Calculated properties

Task: estimate the r2SCAN result for an O atom (bonded to 2 Hf at 2.18 to 2.22 Å and 2 Mo at 2.19 to 2.25 Å; 1.7 Å into the monoclinic HfO2(010) from the electrode's outer plane) in a stack of m-HfO₂(010) between two Mo(110) contacts (5.6 extra O/nm²) (remark: one small model of the interface).
Answer: Bader charge on O in the ground state -1.32 e and number of extra electrons on the core-ionised atom in bands within approximately 1 eV of the Fermi level -0.01

Task: estimate the RPBE//rev-vdW-DF2 result for TiBr₄ adspecies on the Al termination of Al₃Ti(110) (remark: the same calculation in rev-vdW-DF2 missed its lab check on binding energies; the program warned about an electronic state).
Answer: Gibbs free energy change on adsorption (harmonic) at 200 °C and 10 Pa 0.36 eV, Gibbs free energy change on adsorption (harmonic) at 300 °C and 10 Pa 0.63 eV and Gibbs free energy change on adsorption (harmonic) at 400 °C and 10 Pa 0.90 eV

Q: What does r2SCAN give for the fcc Rh(111) / Rh2Si-terminated MnP-type RhSi(101) junction (from bottom to top, 12:3 cell coincidence, strain no more than 2.4%, close-packed rows aligned) (remark: an idealized interface)?
A: The electrons lost per unit area by the lower Rh (Bader analysis, negative if gained) is -4.1 e/nm² and the net areal Bader charge of the upper RhSi layer is 4.1 e/nm².

Task: estimate the ωB97X-D3(BJ) result for gaseous Rh(HCOO)(cod) (cod: 1,5-cyclooctadiene).
Answer: net dipole moment 2.69 D

Q: What does PBEsol on HSE06 geometries give for a vacancy of Mg in MgO [Fm-3m] (charge -1, spin 1/2, about C4v symmetry, nucleus: Mg with 6 O at 2.02 to 2.15 Å, 2.15 Å from the atom with the most spin, mean of 4 alike) (remark: HSE06, which gave the structure, may spread the hole too far)?
A: The ²⁵Mg NQCC is 1.53 MHz and the Voronoi spin population of the atom is -0.004 electrons.

Q: What does DD-r2SCAN give for a bromine atom occupying an oxygen lattice site in α-aluminum(III) oxide (total spin moment of 0 μB in the +1 charge state and 1 μB in the 0 charge state) (remark: one charge is never the lowest (negative U); such values missed their lab check)?
A: The Franck-Condon photoionization energy for electron release from charge 0 is 4.32 eV and the vertical luminescence energy for valence-band hole capture, initial defect charge 0 is 5.83 eV.

Q: What does RPBE//r2SCAN+rVV10 give for the reaction BH2* → BH* + H* (decomposition of an adsorbed fragment; the group's H moves to a surface Si atom that is three or more bonds from its site, and its B atom bonds to a surface Si atom that is two bonds from its site) at neighbouring atoms of two dimers in one row (Si-BH2 and Si-H) on clean Si(001)-(2×1) apart from the reaction site (cell cross-section 2.36 nm² parallel to the surface) (remark: r2SCAN+rVV10 missed its lab check on barriers; a state with two lone dangling bonds may have a lower, spin-polarized form; the reference surface isn't in its lowest form; the surface rearranged as it relaxed)?
A: The activation energy barrier (Ea) is 1.36 eV and the ΔE‡_rev is 1.98 eV.

Q: What does r2SCAN with spin–orbit coupling give for SnCu₂Te₃ [Imm2] (r2SCAN-optimized geometry with lattice parameters a < c < b) (remark: without dispersion, so weakly bound layers or chains may lie too far apart; its Fermi surface is small, so slight doping could change this greatly; it has a gap, or nearly one, in some functional, so may be no metal)?
A: The ballistic-limit conductance per cross-sectional area, current crossing the (111) plane is 0.0377 ×10¹⁵ S/m².

Q: What does rev-vdW-DF2 give for NO-covered Al/Ni-terminated NiAl(110) (0.94 nm² of surface per periodic cell) (remark: the surface itself rearranges)?
A: The work function at a coverage of 8.5 per nm² is 6.20 eV and the Δq_Bader per adsorbate (mean, negative for electron gain) at 8.5 nm⁻² is -1.53 e.

Task: estimate the r2SCAN-D4//ωB97X-D3(BJ) result for gaseous Ir(MeCp)(C4H6) (name: (butadiene)(methylcyclopentadienyl)iridium) (remark: not checked against measurements).
Answer: ionization energy without geometry relaxation 7.07 eV and IE_ad 6.63 eV

Task: estimate the RPBE ΔSCF on r2SCAN+rVV10 geometries result for a C atom (in CH3; bonded to 3 H, and to 2 Ru of the surface) of reacted SiMe3(NHSiMe3) (split into C5H16NSi2 (on Ru) and CH3 (on Ru)) on clean (110) surface of RuAl (surface coverage 1.00 nm⁻²) (remark: not checked against measurements; other products may be lower).
Answer: core-level C 1s binding-energy shift (relative to C bonded to 3 H and Si in gaseous SiMe3(NHSiMe3), after adding the adsorbate-free surface's work function) -1.10 eV

Q: What does r2SCAN+rVV10 give for a neutral Si atom on In's site in clean InN(10-10) (1.61 nm² cell)?
A: The average silicon–host bond length in the first atomic layer of the surface is 1.70 Å, the mean Si–host bond distance with Si in the 2nd atomic layer is 1.78 Å, the ⟨d(Si–host)⟩ for Si in atomic layer 3 is 1.80 Å, the mean length of the Si atom's bonds to the host (in the fourth atomic layer) is 1.80 Å and the average bond length between a Si atom in the sixth atomic layer and its host neighbors is 1.80 Å.

Task: estimate the PBE0-D3(BJ)//ωB97X-D3(BJ) result for gaseous TaO(OMe) (name: methoxooxotantalum) (remark: not checked against measurements).
Answer: ionization energy without geometry relaxation 7.31 eV, IE_ad 7.18 eV, vertical electron affinity 0.84 eV, adiabatic electron affinity (EA_a) 1.03 eV and vertical detachment energy of the anion 1.35 eV

Task: estimate the r2SCAN+rVV10 result for SiMe3(NHSiMe3) adsorbed on α-cristobalite SiO2(101) with 2.4 OSiMe3 and 2.4 OH per nm² (molecular adsorption, coverage 0.61 nm⁻²) (remark: one of several forms of this termination).
Answer: substrate deformation energy E_def,sub 0.02 eV, adsorbate deformation energy 0.01 eV, interaction energy of adsorbate and substrate frozen in their adsorbed geometries -0.54 eV and non-local van der Waals contribution to the adsorption energy -0.42 eV

Task: estimate the r2SCAN result for an extra Cu atom in organosilicate glass (SiCOH) with CH₂ as a quarter of its bridges (defect charge +1, ensemble average over cells) (remark: the glass is a bond-switching model).
Answer: Bader net charge qB of Cu at the initial site of the migration path 0.72 e, total magnetisation at the starting point of the migration path 0 Bohr magnetons, first-neighbor distance of Cu at the starting point of the migration path 1.90 Å and host strain energy at the start of the migration path 0.55 eV

Task: estimate the harmonic transition-state theory on r2SCAN+rVV10//rev-vdW-DF2 result for the reaction AlH2Cl* → AlHCl* + H* on Al/Ir-terminated IrAl(110) (remark: the same calculation in rev-vdW-DF2 missed its lab check on barriers).
Answer: log10 γ at 300 °C, γ = reaction probability per gas-surface collision 0.0